Formula	Space group	System	Theory	Remark	Result
gas-phase reaction RuO4 + Si(OH)(CH3)(OSiH3)2 → RuO3(OSi(CH3)(OSiH3)2)(OH)	-	second reactant: a molecular model of a silanol beside a methyl; surface modeled: a low-k organosilicate	transition-state theory with Eckart tunneling on r2SCAN-D4//ωB97X-D3(BJ)	not checked against measurements	log10 of the rate constant in cm³ molecule⁻¹ s⁻¹ (100 °C, high-pressure limit) -28.6; log10 of the rate constant in cm³ molecule⁻¹ s⁻¹ (200 °C, high-pressure limit) -25.9; log10 of the rate constant in cm³ molecule⁻¹ s⁻¹ (300 °C, high-pressure limit) -24.0; log10 of the rate constant in cm³ molecule⁻¹ s⁻¹ (400 °C, high-pressure limit) -22.7
initially unpassivated AlN(10-10) with chlorine adsorbed to an areal density of 4.3 atoms/nm²	-	reaction HCl(g) → Cl(surface) + 1/2 H2(g), surface area of 0.93 nm² per cell	r2SCAN+rVV10	not checked against measurements; a rebuilt layer, which a real surface needn't reach	mean reaction energy (from zero up to this coverage) -1.16 eV
amorphous In-Zn mixed oxide with a molar In-to-Zn ratio of 1:1	-	11 O atoms (those within 4 Å of the defect) at interstitial H (charge -1; as H on metal; nearest metals In at 1.8 Å, Zn at 2.3 Å, Zn at 2.7 Å, Zn at 2.9 Å and Zn at 3.0 Å)	DFT-r2SCAN	not checked against measurements; a learned potential made the glass; usually not the lowest form at this charge; includes a lasting rearrangement of the glass; without the cell's charged background, about 0.2 eV higher per unit of positive charge	mean initial-state O 1s binding-energy shift (relative to the same atoms without the defect) -0.02 eV
amorphous Ga$_{2}$O$_{3}$ (a-Ga$_{2}$O$_{3}$)	-	Ga atom (bonded to 4 O; 3.85 Å from the defect) at an O vacancy (charge +2; the missing O was bonded to 3 Ga; nearest metals Ga at 1.9 Å, Ga at 2.1 Å, Ga at 2.3 Å, Ga at 3.0 Å and Ga at 3.1 Å)	DFT-r2SCAN	not checked against measurements; a learned potential made the glass; includes a lasting rearrangement of the glass; without the cell's charged background, about 0.2 eV higher per unit of positive charge; with the core hole its sign may differ	initial-state Ga 1s binding-energy shift (relative to its element's mean in the defect-free film) -0.09 eV; initial-state Ga 1s binding-energy shift (relative to the same atom without the defect) -0.12 eV
α-quartz SiO$_{2}$(0001) with a geminal silanol density of 9.7 nm⁻²	-	Cl atom (bonded to B; one of 3 alike) of intact adsorbed BCl3, adsorbed at an areal density of 0.70/nm²	r2SCAN on r2SCAN+rVV10 geometries	-	Bader charge of Cl (ground state) -0.71 e; Bader charge of Cl (with the core hole, counting its charge) 0.04 e; adsorbate's gain of Bader electrons with the core hole (which overstates the charge transfer) 0.09; range of the initial-state Cl 2p3/2 shifts over the like atoms (highest less lowest) 0.31 eV
two-atom system of uncharged B and Ni in free space	-	lowest-lying state found, central collision (b = 0), energy in the centre-of-mass frame	scalar-relativistic CCSD(T)	not checked against measurements	distance of closest approach (at 1000 eV) 0.3177 Å; distance of closest approach (at 3000 eV) 0.1959 Å
Mo2N	I41/amd	free-standing 0.59 nm diameter [001] nanowire, 18 atoms per repeat, as Mo12N6	DFT-r2SCAN	not checked against measurements	excess energy over the bulk crystal (0 K) 1.279 eV/atom; excess energy per nominal surface area (0 K) 2.52 J/m²
a-InGaZnO$_{4}$ (low density, 4.75 g/cc)	-	Ga atom (bonded to 4 O; 3.84 Å from the defect) at an O vacancy holding one H (charge -1; as H on metal; the missing O was bonded to 3 In; nearest metals In at 2.0 Å, In at 2.2 Å, In at 2.3 Å, Ga at 3.2 Å and Zn at 3.6 Å)	DFT-r2SCAN	such values missed their lab check; a learned potential made the glass; it may ionize in a larger cell; metals trap two of the electrons, and in HSE06 such forms are almost never as stable as charge +1	quadrupole coupling C_Q of ⁷¹Ga -22.7 MHz; field-gradient asymmetry η 0.36
Si on Ga's site in free-standing monolayer GaSe	-	-	rev-vdW-DF2	such values missed their lab check	transition level above valence band (+1/-1) 1.68 eV; transition level below conduction band (+1/-1) 0.19 eV; transition level relative to the vacuum level (+1/-1) -4.34 eV
Cu(111) (clean surface)	-	reaction HfCp(NMe2)3 → C11H22HfN3* + H* (by C-H scission; HfCp(NMe2)3 = (cyclopentadienyl)tris(dimethylamido)hafnium) at a full inhibitor layer of trichloro(propyl)silane (bound by Si(nPr)Cl3 → SiC3H7Cl2* + Cl*; 2.0 per nm²), less one molecule per cell,, A = 1.48 nm² per cell	r2SCAN+rVV10	not checked against measurements; the inhibitors move aside, over an unknown barrier	reaction energy (from the separated reactants to the adsorbed products) -0.92 eV
gas-phase reaction ZnH(nPr) → ZnH + nPr	-	-	CCSD(T)//PBE0-D3(BJ)	the same calculation in ωB97M-V missed its lab check	bond dissociation enthalpy at 298 K 304.1 kJ/mol
α-Al2O3	R-3c	Pb on Al's site, charge -1	DFT-r2SCAN	such values missed their lab check	initial-state O 1s binding-energy shift from the perfect crystal (mean over 3 atoms 2.2 Å from the defect's centre) -1.16 eV; initial-state O 1s binding-energy shift from the perfect crystal (mean over 3 atoms 2.5 Å from the defect's centre) -0.90 eV; initial-state O 1s binding-energy shift from the perfect crystal (mean over 3 atoms 3.0 Å from the defect's centre) -0.14 eV; initial-state O 1s binding-energy shift from the perfect crystal (mean over 2 atoms 4.3 Å from the defect's centre) -0.77 eV
two-atom system of uncharged Rh and W in free space	-	lowest state identified, spin-unrestricted SCF	scalar-relativistic r2SCAN	-	expectation value of S² (0.9 Å apart) 3.92; expectation value of S² (1 Å apart) 3.87; expectation value of S² (1.1 Å apart) 3.77; expectation value of S² (1.2 Å apart) 3.76; expectation value of S² (1.3 Å apart) 3.76; expectation value of S² (1.4 Å apart) 3.77
elementary step RuH$_{2}$(PF$_{3}$)$_{2}$* + * → RuH$_{2}$(PF$_{3}$)* + PF$_{3}$* on Ru(0001)	-	-	r2SCAN+rVV10//rev-vdW-DF2	this method puts whole depositions too far uphill; a ligand is bound by another atom than usual	reaction energy (each species adsorbed separately) 0.05 eV
Zr	P6$_{3}$/mmc	Ag dissolved	RPBE on r2SCAN geometries	the same calculation in r2SCAN missed its lab check on differences between solutes	equilibrium activation energy of diffusion by vacancies, from its most stable site 2.69 eV
GaN (wurtzite), B content 8.33% of cation sites	-	(0001)-oriented film at +2% biaxial strain, single Ga$_{44}$B$_{4}$N$_{48}$ special quasirandom structure	DFT (LDA)	not checked against measurements	lattice constant a 3.163 Å; lattice constant c 5.010 Å
bare TiN(100) surface	-	reaction Ru(chd)(CO)3 → Ru(chd)(CO)2* + CO* (Ru(chd)(CO)3 = tricarbonyl(1,3-cyclohexadiene)ruthenium), A = 1.16 nm² per cell	r2SCAN+rVV10	this method missed its lab check on barriers	activation barrier (from the adsorbed state) 0.68 eV; transition-state energy (relative to the separated reactants) -0.93 eV
antipolar o-HfO$_{2}$ (Pbca) with uncompensated V_O on 1.56% of O sites	-	coherent with the polar phase's (001) plane at -2% biaxial strain, in its own energetically preferred orientation, Hf$_{32}$O$_{63}$ simulation cell	DFT-r2SCAN	not checked against measurements	energy relative to the polar Pca21 film -44.6 meV per formula unit
GaN	-	$\mathrm{Cu_{Ga}}$ defect, charge 0, spin 1, about Cs symmetry, nucleus: N with 3 Ga at 1.91 to 1.95 Å and 1 Cu at 1.96 Å, 1.96 Å from the atom with the most spin, mean of 2 alike	PBEsol on HSE06 geometries	-	isotropic ¹⁴N hyperfine coupling a 4.02 MHz; axial ¹⁴N hyperfine coupling b (A∥ = a + 2b) 2.59 MHz; quadrupole coupling eQVzz/h of ¹⁴N -0.99 MHz; net spin on the atom (in its Voronoi cell) 0.156 electrons
gaseous HfCp(OMe)⁻	-	doublet, anion of: (cyclopentadienyl)(methoxo)hafnium	ωB97X-D3(BJ)	-	Hirshfeld charge on the Hf atom -0.05 e; Hirshfeld charge on the cyclopentadienyl ligand -0.56 e; Hirshfeld charge on the methoxo ligand -0.39 e; Hirshfeld spin population on the Hf atom 0.79; Hirshfeld spin population on the cyclopentadienyl ligand 0.22; Hirshfeld spin population on the methoxo ligand -0.01
homogeneous gas reaction in which IrH(CO)$_{3}$ oxidatively adds H$_{2}$ to afford IrH$_{3}$(CO)$_{3}$	-	-	ωB97X-D3(BJ)	-	H-H distance (broken bond, in the product) 2.10 Å; H-H Mayer bond order (broken bond, in the product) 0.05; Ir-H distance (new bond in the product) 1.62 Å; Ir-H Mayer bond order (new bond in the product) 0.80; Hirshfeld charge on the Ir in the product -0.02 e
O vacancy with added NH near the interface of amorphous Al$_{2}$O$_{3}$ on amorphous InGaZnO$_{4}$	-	depth in a-InGaZnO$_{4}$ = 0.2 Å, relative to interface 1	DFT-HSE06	one site in one model	net spin moment (charge state +1) 1 μB; largest Hirshfeld spin of one atom, on N (charge state +1) 0.74 μB
gas-phase dissociative electron attachment e⁻ + HNMe2 → NMe2⁻ + H	-	parent molecule: dimethylamine	B2GP-PLYP-D3(BJ)//ωB97X-D3(BJ)	not checked against measurements	thermochemical threshold energy at 0 K 3.40 eV
aqueous conversion of [Co(C3H4N2)(OH)(H2O)4]²⁺ (octahedral, singlet, ligand bound by 1 ring N, protonated at ring N) to [Co(C3H3N2)(H2O)5]²⁺ (octahedral, quintet, ligand bound by 1 ring N)	-	balanced by liquid water; ligand, in any protonation state: pyrazole	ωB97M-V/SMD//B3LYP-D4 with no outer waters	not checked against measurements	standard Gibbs energy change at 25 °C 15.4 kJ/mol
gaseous disilazane	-	Si atom (bonded to 3 H and N; one of 2 alike), isolated molecule	PBEsol ΔSCF on r2SCAN+rVV10 geometries	-	core-level Si 2p3/2 binding energy (from the vacuum level, calibrated to one measured line) 107.05 eV; core-level Si 2p3/2 binding-energy shift (relative to Si bonded to 4 H in gaseous SiH4) -0.05 eV
amorphous In-Ga oxide (In:Ga = 1:1)	-	defect-free	r2SCAN with semicore states	such values missed their lab check, which had only other elements; a learned potential made the glass	mean size of the quadrupole coupling C_Q of ¹¹⁵In (mean over 4 quenched samples) 233 MHz; mean size of the quadrupole coupling C_Q of ¹¹⁵In (lowest of 4 quenched samples) 229 MHz; mean size of the quadrupole coupling C_Q of ¹¹⁵In (highest of 4 quenched samples) 235 MHz; scatter (1σ) of the mean size of the quadrupole coupling C_Q of ¹¹⁵In (over 4 quenched samples) 3 MHz
otherwise H-covered Si(110)	-	reaction GeH3* + H* → GeH2* + H2(g) (elimination from an adsorbed fragment; the group's H leaves with the other site's H) at two bonded surface atoms (Si-GeH3 and Si-H), 1.25 nm² cell	RPBE//r2SCAN+rVV10	not checked against measurements; the path's product lies well above the lowest	reaction energy (to the separated products) 2.01 eV; reaction energy (to the adsorbed products, before desorption) 2.03 eV; desorption energy of the gaseous product -0.02 eV
gaseous SnH3(CF3)	-	name: trihydrido(trifluoromethyl)tin	binary-encounter-Bethe (BEB) theory on Hartree-Fock orbitals with an ωB97M-V threshold	not checked against measurements	total electron-impact ionization cross section at 100 eV 8.56 Å²; total electron-impact ionization cross section at 200 eV 7.30 Å²; total electron-impact ionization cross section at 500 eV 4.58 Å²; total electron-impact ionization cross section at 1000 eV 2.86 Å²
MoO(OH)/Mo(110)	-	-	r2SCAN+rVV10//rev-vdW-DF2	the same calculation in rev-vdW-DF2 missed its lab check	formation energy (against Mo(s), H2O(g) and H2(g)) -1.95 eV
La-substituted ZnO (P63mc, Zn-site dopant fraction 6.25%, dopant concentration 2.6×10²¹ cm⁻³)	-	periodic dopants in charge state q = 0, undoped lattice parameters from r2SCAN, w/o SOC	LAK on r2SCAN geometries	the same calculation in HSE06 missed its lab check	calculated change in the band gap (undoped host with as many electrons in jellium) -0.026 eV; rise of the absorption edge (undoped host with as many electrons in jellium) 1.948 eV; optical effective mass (undoped host with as many electrons in jellium) 0.579 m_e; unscreened plasma energy (undoped host with as many electrons in jellium) 2.51 eV
gas-phase oxidative addition Mo(CH2CHCH2)Cp(CO) + CH3OH → MoH(CH2CHCH2)(CH3O)Cp(CO)	-	-	ωB97M-V//ωB97X-D3(BJ)	this method missed its lab check on activation energies; part of the path wasn't followed, so the barrier may be higher	activation enthalpy at 298 K (from separated reactants, singlet path) 14.0 kJ/mol
amorphous InGaZnO_x (In/Ga/Zn molar ratio 3/1/2)	-	In atom (with a share of the trapped electrons; neighbours O at 2.23, 2.34, 2.36 and 2.60 Å; nearest metal In at 3.09 Å; 1.5 Å from the defect) at an O vacancy holding one H (charge -1; as H on metal; the missing O was bonded to 3 In; nearest metals In at 1.5 Å, In at 2.2 Å, Ga at 2.5 Å, In at 2.7 Å and In at 3.5 Å)	r2SCAN ΔSCF	not checked against measurements; a learned potential made the glass; it may ionize in a larger cell; metals trap two of the electrons, and in HSE06 such forms are almost never as stable as charge +1; includes a lasting rearrangement of the glass; without the cell's charged background, about 0.2 eV higher per unit of positive charge	core-level In 3d binding-energy shift (relative to its element's mean in the defect-free film) -0.31 eV